Computed values

HSE06 run on hydrogen interstitial near the heterointerface of an amorphous HfO₂ film on amorphous In₂O₃, host a-HfO₂, depth from interface 2: 5.4 Å, bonded neighbors: 1 O at q = +1, 2 Hf at q = -1 (remark: one site in one model; one charge is only metastable; this method missed its lab check) finished: transition level above valence band of amorphous In2O3 (+1/0) = 5.58 eV, transition level below conduction band of amorphous In2O3 (+1/0) = -3.55 eV, transition level above valence band of amorphous HfO2 (+1/0) = 5.62 eV, transition level below conduction band of amorphous HfO2 (+1/0) = -0.06 eV, transition level above valence band of amorphous In2O3 (+1/-1) = 3.45 eV, transition level below conduction band of amorphous In2O3 (+1/-1) = -1.41 eV